Simulation summary

PSe3Sn (P21/c), Bi substitutional on Se (site 2 of 3), substituted fraction x = 1/24
functional: optB88-vdW
remark: doubtful: it includes the strain energy of another functional's geometry
energy of substitution: 0.8 eV

Sr3Cu2Ga7 intermetallic (C2/m), Zn substitutional on Cu, substituted fraction x = 1/6
functional: DFT-r2SCAN
energy of substitution: 0.0 eV

wolframite-type GaO4Ta, Gd substitutional on Ta, substituted fraction x = 1/4
functional: DFT-PBEsol
energy of substitution: 4.0 eV

rubidium lithium bismuth chloride RbLi2BiCl6 (R-3), Sb substitutional on Bi, substituted fraction x = 1/4
functional: DFT-PBEsol
energy of substitution: 0.6 eV

BiGaSb2Te6 (P1), As substitutional on Te (site 2 of 6), substituted fraction x = 1/18
functional: SevenNet-l3i5 (machine-learned potential)
remark: doubtful: it includes the strain energy of another functional's geometry
energy of substitution: 0.4 eV

Al5N3O3 (Pmm2), P substitutional on O (2-fold site), substituted fraction x = 1/12
functional: AM05
remark: doubtful: it includes the strain energy of another functional's geometry
energy of substitution: 5.8 eV

B11 AgTi, W substitutional on Ag, substituted fraction x = 1/16
functional: PET-MAD-S 1.6 (machine-learned potential)
energy of substitution: 2.3 eV

cobalt silicide Co7Si (Fm-3m), Ge substitutional on Si, substituted fraction x = 1/4
functional: DFT-r2SCAN
remark: doubtful
energy of substitution: 0.8 eV

TiTa2Sb (P42/mmc), Hf substituting for Ti, 1 in 8
functional: DFT-PBEsol
energy of substitution: 0.2 eV

PtAg (Pmmn), Au substituting for Ag, 1 in 16
functional: DFT-PBEsol
energy of substitution: 0.1 eV

stannite Ag2S4SnZn, Au substitutional on Ag, substituted fraction x = 1/8
functional: rMS-RPBEl
remark: doubtful: it includes the strain energy of another functional's geometry
energy of substitution: 0.5 eV

TaSn2 (P3212), Ge substituting for Sn, 1 in 18
functional: PET-OMat-S (machine-learned potential)
energy of substitution: -0.3 eV

KAg2AlF6 (R-3), Hg substituting for Al, 1 in 4
functional: DFT (LDA)
remark: doubtful: it includes the strain energy of another functional's geometry
energy of substitution: 9.4 eV

zinc-blende AlSb, Se substitutional on Al, substituted fraction x = 1/27
functional: DFT (LDA)
remark: doubtful: it includes the strain energy of another functional's geometry
energy of substitution: 1.9 eV

Al3As2Sb (P1), Sn substitutional on Al (site 4 of 6), substituted fraction x = 1/12
functional: SCAN+rVV10
remark: doubtful: it includes the strain energy of another functional's geometry
energy of substitution: 1.6 eV

hafnium tantalum nitride HfTa2N (P4/nmm), Zr substitutional on Hf, substituted fraction x = 1/8
functional: DFT-PBEsol
energy of substitution: -0.2 eV